Calculated properties

Formula; System; Method; Remark; Result
S-decorated V_O near the interface of SiO2 on the polar faces of 4H-polytype SiC; 0.9 Å into the a-SiO2 from interface 1, (0001) Si face of 4H-SiC in contact with SiO2; HISS; "one site in one model; one charge is only metastable; its rebonding leaves an atom further out short of a bond; the same calculation in HSE06 missed its lab check"; position of the +2/+1 charge transition level relative to the valence-band maximum of 4H-SiC -0.02 eV
C in place of Si close to the boundary between the Al2O3 film and the 4H-SiC(0001) substrate; Si face ((0001)) of 4H-SiC in contact with Al2O3, interface 1, 1.0 Å in on the 4H-SiC side, 3 C + 1 O neighbours bonded; HSE; "one site in one model; includes a wider rearrangement of the stack; not converged with the cell's size; an unsure charge correction; this method missed its lab check"; "position of the 0/-2 charge transition level relative to the valence-band maximum of 4H-SiC 2.60 eV; 0/-2 charge-transition level with respect to the 4H-SiC CBM, positive below it 0.54 eV; 0/-2 trap level above the valence band edge of amorphous Al2O3 4.19 eV; Ec − E(0/-2), amorphous Al2O3 1.25 eV"